With r2SCAN with semicore states, we obtain for an In atom (bonded to 5 O at 2.03 to 2.27 Å) in amorphous InGaZnO4 (cooled at 3 K/ps) (defect-free, quenched sample 3) (remark: such values missed their lab check, which had only other elements; a learned potential made the glass) a ¹¹⁵In NMR quadrupolar coupling parameter C_Q of -339 MHz.